DFT results

## Sc3Ir2Sn3 in P-62m, #189
DFT (PBEsol) results
formation energy from the elements: -0.80 eV per atom

## BaO4Br2 in Ccce, #68
BLYP+D3(BJ) results
formation energy from the elements: -1.04 eV per atom

## VRuF6 in R-3
HSE06 hybrid DFT results
formation energy from the elements: -2.62 eV per atom

## Y4Te3SeS3 in C2, #5
HSE06 hybrid DFT results
remark: doubtful: it includes the strain energy of another functional's geometry
formation energy from the elements: -1.91 eV per atom

## MgAg2GeSe4 in I-42m, #121
DFT (PBEsol) results
formation energy from the elements: -0.41 eV per atom

## PbZnBr2I2 in C2/m, #12
r2SCAN+D3(BJ) results
formation energy from the elements: -1.01 eV per atom

## BaSrAg2S2Se in Cm, #8
r2SCAN+D3(BJ) results
remark: doubtful: it includes the strain energy of another functional's geometry
formation energy from the elements: -1.43 eV per atom

## CuGa3As2Se2 in P-4m2, #115
DFT-LDA results
formation energy from the elements: -0.39 eV per atom

## Zn3InGaS6 in R3m, #160
DFT-LDA results
remark: doubtful: the cells may differ in a second way, such as a distortion that only some of them made, so their differences needn't come from the stated change
formation energy from the elements: -0.77 eV per atom

## Hf2RuZn in Fm-3m, #225
r2SCAN meta-GGA results
formation energy from the elements: -0.43 eV per atom

## GaAl2P2Sb in I-4m2, #119
MS2 results
formation energy from the elements: -0.40 eV per atom

## Ti2NbIn in Fm-3m, #225
HSE06 hybrid DFT results
remark: doubtful: it includes the strain energy of another functional's geometry
formation energy from the elements: -0.11 eV per atom